hcp Lu(10-10) grown on rhombohedral BaTiO<sub>3</sub>(11-20) by r²SCAN+rVV10 (remark: this method failed a lab check: work of separation) => work of separation 2.57 J/m²
HfW2 on 3C-SiC(110) by r2SCAN => interface energy 1.82 J/m²